DFT results

With optB88-vdW//rev-vdW-DF2, we obtain for the reaction Ru(cymene)(tmm)* + O* → Ru(CH2C(CH)CH2)(cymene)* + OH* on Ru(0001) (cymene: p-cymene, tmm: trimethylenemethane) (remark: this method puts whole depositions too far uphill) a reaction energy relative to isolated adsorbed species, without coadsorbate interactions of -2.17 eV.

Calculations on CH3CH2CH2* → CH3CH2CH* + H* on Mo(110) with RPBE//rev-vdW-DF2 (remark: not checked against measurements) yield a reaction energy relative to isolated adsorbed species, without coadsorbate interactions of -0.28 eV.

Calculations on the reaction Rh(Cp)* + H* → Rh* + CpH* on Rh(111) with optB88-vdW//rev-vdW-DF2 (remark: this method puts whole depositions too far uphill) yield a reaction energy relative to isolated adsorbed species, without coadsorbate interactions of 0.68 eV.

With optB88-vdW//r²SCAN+rVV10, we obtain for the reaction O-H* + Ru(EtCp)2 → O-Ru(EtCp)* + EtCpH (Ru(EtCp)2 = bis(ethylcyclopentadienyl)ruthenium) at a full inhibitor layer of butyl(dimethylamino)dimethylsilane (bound by SiMe2(nBu)(NMe2) + H* → SiC6H15* + C2H7N; 2.1 per nm²) on amorphous SiO2 with 4.1 OH per nm² (1.45 nm² cell) (remark: not checked against measurements; one patch of a glass that a learned potential made; the slab has a lower form) an energy change of reaction from isolated reactants to adsorbed products of 0.98 eV.